crystal & symmetry & functional & result \\
\hline
Ca$_{3}$AsN & Cmcm & DFT (r2SCAN) & bulk modulus B 60 GPa \\
LiInSe2 & P-4m2 & r2SCAN+rVV10 & net magnetization 0.00 μ_B/atom \\
RbNaLiTlF$_{6}$ & P2$_{1}$ & DFT (r2SCAN) & bulk modulus B 34 GPa \\
SrB$_{2}$O$_{3}$F$_{2}$ & P31m & DFT (r2SCAN) & net magnetization 0.00 μ_B/atom \\
Zn$_{2}$PH$_{2}$F$_{3}$ & Pmmn & hybrid DFT (HSE06) & calculated electronic band gap 4.60 eV \\
CsHf$_{5}$N$_{6}$ & R$\bar{3}$m & DFT (r2SCAN) & formation energy from the elements -1.65 eV atom⁻¹ \\
BeScAlO$_{4}$ & Pnma & a fit to the RPA's screening (on r2SCAN's bands) & inverse screening radius 1.46 Å⁻¹ \\
Sr$_{3}$NiNb$_{2}$O$_{9}$ & P$\bar{3}$c1 & hybrid DFT (HSE06) & calculated minimum vertical gap between the valence and conduction bands 4.17 eV \\
Al2 Lu1 O6 Y1 & Pmn2$_{1}$ & DFT (r2SCAN) & mean atomic volume 10.1 Å³/atom \\
La$_{2}$PdGa & Pmma & DFT (r2SCAN) & net magnetization 0.07 μ_B/atom \\
BaCu$_{2}$O$_{4}$ & I4$_{1}$/a & DFT (r2SCAN) & electronic dielectric permittivity ε$_{el}$ (r2SCAN meta-GGA) 8.25 \\
NaLi$_{2}$As & Fm$\bar{3}$m & r2SCAN+rVV10 & hydrogenic donor ionization energy E$_{D}$ 23.9 meV; donor Bohr radius 20.6 Å; total (electronic + ionic) dielectric constant ε$_{0}$ for screening of a point charge 14.4 \\